K2NaSbO4 (I-4, No. 82) by MN12-SX → calculated largest spacing between adjacent energy levels near the Fermi level 4.464 eV, calculated occupied-unoccupied gap 4.464 eV
La2BiSn3O6Br3 (Cm, No. 8) by GGA-PBEsol → enthalpy of formation -2.03 eV atom⁻¹
(100) Mg2SnSiP4 surface (I-4, No. 82), 14.5 Å slab by DFT-LDA → valence band maximum below the vacuum level 4.94 eV
Bi2Ti4O11 (P-1, No. 2) by HSE → lattice constant a 14.71 angstrom, cell parameter along the b axis 3.760 angstrom, unit-cell parameter c 10.15 angstrom
WMoO6 (Pm), sheet, 2 layers by r2SCAN+rVV10 (remark: doubtful) → electron affinity χ 6.96 eV
(110) Nb2Mo2CN3 surface (P2/m, No. 10), 7.6 Å slab by r²SCAN → mean distance to the closest neighbouring atom 2.112 angstrom, z_max − z_min of the slab's atomic positions 6.488 angstrom, smallest interatomic separation 2.049 angstrom
ZrGeSeTe3 (Cmc21), sheet, 2 layers by rVV10 → valence band maximum below the vacuum level 4.92 eV
Sn2Ge3C (Cm, No. 8), V_Ge⁰ center (next to 1 C), 30-atom cell, chemical potentials of the pure elements by AM05 (remark: doubtful: it includes the strain energy of another functional's geometry) → formation energy E_f 0.43 eV
CaTiO3 (Imma, No. 74), P_O center (4-fold site), 1 out of 24 by GGA-PBEsol → total spin magnetic moment of the cell 1 μ_B, maximum local spin moment 0.377 μ_B
InGa3Al4SbAs7 (P1, No. 1) by GGA-PBEsol → me* 0.05 m₀
(010) Y2PdAuAl4 surface (Amm2, No. 38), 4.3 Å slab by r2SCAN+rVV10 → γ_surf 1.66 J/m²
Ca2Ir2GaSi (P4mm, No. 99) by GAM → near-Fermi-level density of states (DOS, window half-width ≈ 0.4 eV) 0.458 states/eV per atom
mitrofanovite Pt3Te4 (R-3m) by MS-PBEl → near-Fermi-level density of states (DOS, window half-width ≈ 0.4 eV) 0.329 states/eV per atom
TiNbW2Al12 (Pmmm, No. 47), V_W⁰ center, simulation box of 32 atoms by GGA-PBEsol → near-Fermi-level density of states (DOS, window half-width ≈ 0.4 eV) 0.290 states/eV per atom
BaCu2Sb2 (P4/nmm, No. 129) by DFT-LDA (remark: doubtful: it includes the strain energy of another functional's geometry) → enthalpy of formation -0.50 eV atom⁻¹
InAl9Sb10 (P1, No. 1), Sn_Al center (site 9 of 9), 1 out of 18 by HSE → calculated largest spacing between adjacent energy levels near the Fermi level 0.747 eV, calculated occupied-unoccupied gap 0.000 eV
(100) ScAgSe2 surface (P212121, No. 19), 9.9 Å slab by HSE → mean distance to the closest neighbouring atom 2.617 angstrom, z_max − z_min of the slab's atomic positions 8.559 angstrom, smallest interatomic separation 2.546 angstrom
Mg3Sc3CuGe2 (P-62m), (10-10) surface, 12.1 Å film by GGA-PBEsol → near-Fermi-level density of states (DOS, window half-width ≈ 0.2 eV) 0.542 states/eV per atom
(010) Au3Sn2Bi surface (P21/m, No. 11), 4.2 Å slab by HSE → vacuum work function 4.34 eV
Cr2C (I4/mcm, No. 140) by r²SCAN → near-Fermi-level density of states (DOS, window half-width ≈ 0.4 eV) 0.815 states/eV per atom
SrMgAu5 (I-4m2), Cd substituting for Mg, 1 in 4 by OFR2 (remark: doubtful: it includes the strain energy of another functional's geometry) → ΔE_sub 0.72 eV
FrLuS2 (R-3m, No. 166) by HSE → lattice constant a 4.037 angstrom, unit-cell parameter c 24.46 angstrom, density ρ 6.670 g/cm³, mean distance to the closest neighbouring atom 2.932 angstrom, smallest interatomic separation 2.734 angstrom
TiAu9 (C2/m, No. 12) by HSE (remark: doubtful: it includes the strain energy of another functional's geometry) → enthalpy of formation -0.11 eV atom⁻¹
(10-10) Ba2YS3 surface (P-3m1, No. 164), 14.4 Å slab by HISS → near-Fermi-level density of states (DOS, window half-width ≈ 0.2 eV) 0.231 states/eV per atom